[DFT (r2SCAN)] a-In–Ga–Zn–O with cation ratio In:Ga:Zn = 5:1:6, In atom (neighbours O at 2.05, 2.14, 2.26 and 2.33 Å; nearest metal Zn at 2.76 Å; 2.83 Å from the defect) with the most spin in its sphere at an O vacancy holding one H (charge 0; as H on metal; the missing O was bonded to 3 In and 1 Zn; nearest metals Zn at 1.9 Å, In at 2.5 Å, Zn at 2.6 Å, In at 2.6 Å and In at 2.8 Å) (remark: a learned potential made the glass; the structure isn't a minimum in HSE06; it may ionize in a larger cell; this form is never the stable one in HSE06): s-orbital spin population in the atom's PAW sphere = 0.089 electrons, p spin population ρp inside the atom's PAW sphere = 0.036 electrons, l = 2 spin population in the atom's PAW augmentation sphere = 0.005 electrons
[DFT (r2SCAN)] low-density a-InGaZnO4 (ρ = 4.75 g/cm³), In atom (neighbours O at 2.04, 2.06, 2.10 and 2.10 Å; nearest metal Zn at 3.03 Å; 4.46 Å from the defect) at an O vacancy (charge +1; the missing O was bonded to 2 In and 1 Ga; nearest metals In at 1.6 Å, Ga at 1.9 Å, Zn at 2.5 Å, In at 2.8 Å and Ga at 3.0 Å) (remark: a learned potential made the glass; this form is never the stable one in HSE06): s-orbital spin population in the atom's PAW sphere = 0.003 electrons, p spin population ρp inside the atom's PAW sphere = 0.003 electrons, l = 2 spin population in the atom's PAW augmentation sphere = 0.001 electrons
[DFT (r2SCAN)] amorphous gallium zinc oxide with an atomic Ga:Zn ratio of 5:1, Ga atom (neighbours O at 1.87, 1.94, 2.02 and 2.04 Å; H at 1.68 Å; nearest metal Ga at 3.02 Å; 1.68 Å from the defect) at an O vacancy holding one H (charge 0; as H on metal; the missing O was bonded to 3 Ga; nearest metals Ga at 1.5 Å, Ga at 1.8 Å, Ga at 2.1 Å, Ga at 3.2 Å and Ga at 3.7 Å) (remark: a learned potential made the glass; this form is never the stable one in HSE06): s-orbital spin population in the atom's PAW sphere = 0.022 electrons, p spin population ρp inside the atom's PAW sphere = 0.035 electrons, l = 2 spin population in the atom's PAW augmentation sphere = 0.008 electrons
[DFT (r2SCAN)] a-In–Ga–Zn–O with cation ratio In:Ga:Zn = 1:1:4, Ga atom (neighbours O at 1.82, 1.86 and 1.90 Å; nearest metal In at 3.02 Å; 1.74 Å from the defect) with the most spin in its sphere at an O vacancy (charge +1; the missing O was bonded to 1 In, 1 Ga and 1 Zn; nearest metals Ga at 1.7 Å, In at 2.1 Å, Zn at 2.4 Å, In at 3.5 Å and In at 3.5 Å) (remark: a learned potential made the glass; it may ionize in a larger cell; this form is never the stable one in HSE06): s-orbital spin population in the atom's PAW sphere = 0.086 electrons, p spin population ρp inside the atom's PAW sphere = 0.080 electrons, l = 2 spin population in the atom's PAW augmentation sphere = 0.013 electrons
[HSE06 on r2SCAN geometries] amorphous indium gallium oxide with an atomic In:Ga ratio of 3:1, O atom (neighbours Ga at 2.06 Å (which has 4 O), In at 2.09 Å (4 O), In at 2.20 Å (6 O), In at 2.63 Å (6 O); 2.82 Å from the defect) at an O vacancy (charge +1; the missing O was bonded to 3 In and 1 Ga; nearest metals Ga at 1.7 Å, In at 1.9 Å, In at 2.4 Å, In at 3.2 Å and Ga at 3.4 Å) (remark: a learned potential made the glass; it may ionize in a larger cell; this form is never the stable one in HSE06): s-orbital spin population in the atom's PAW sphere = 0.015 electrons, p spin population ρp inside the atom's PAW sphere = 0.062 electrons
[HSE06 on r2SCAN geometries] amorphous In-Ga-Zn oxide (In:Ga:Zn = 1:3:2), Ga atom (neighbours O at 1.82, 1.84 and 1.86 Å; nearest metal Ga at 3.04 Å; 1.7 Å from the defect) at an O vacancy (charge +1; the missing O was bonded to 3 Ga; nearest metals Ga at 1.7 Å, Ga at 1.8 Å, Ga at 1.9 Å, Zn at 3.5 Å and Zn at 3.5 Å) (remark: a learned potential made the glass; this form is never the stable one in HSE06): s-orbital spin population in the atom's PAW sphere = 0.030 electrons, p spin population ρp inside the atom's PAW sphere = 0.047 electrons, l = 2 spin population in the atom's PAW augmentation sphere = 0.015 electrons
[DFT (r2SCAN)] amorphous gallium zinc oxide with an atomic Ga:Zn ratio of 1:5, Ga atom (neighbours O at 1.83, 1.84 and 1.90 Å; nearest metal Zn at 2.72 Å; 1.83 Å from the defect) with the most spin in its sphere at an O vacancy (charge +1; the missing O was bonded to 1 Ga and 3 Zn; nearest metals Ga at 1.8 Å, Zn at 2.3 Å, Zn at 2.3 Å, Zn at 2.4 Å and Zn at 3.5 Å) (remark: a learned potential made the glass; this form is never the stable one in HSE06): s-orbital spin population in the atom's PAW sphere = 0.087 electrons, p spin population ρp inside the atom's PAW sphere = 0.099 electrons, l = 2 spin population in the atom's PAW augmentation sphere = 0.007 electrons
[DFT (r2SCAN)] amorphous indium gallium oxide with an atomic In:Ga ratio of 2:1, In atom (neighbours O at 2.08, 2.17, 2.20 and 2.21 Å; nearest metal In at 3.11 Å; 1.81 Å from the defect) with the most spin in its sphere at an O vacancy (charge +1; the missing O was bonded to 2 In and 2 Ga; nearest metals In at 1.8 Å, Ga at 2.0 Å, In at 2.3 Å, Ga at 2.8 Å and Ga at 3.4 Å) (remark: a learned potential made the glass; it may ionize in a larger cell; this form is never the stable one in HSE06): s-orbital spin population in the atom's PAW sphere = 0.091 electrons, p spin population ρp inside the atom's PAW sphere = 0.064 electrons, l = 2 spin population in the atom's PAW augmentation sphere = 0.004 electrons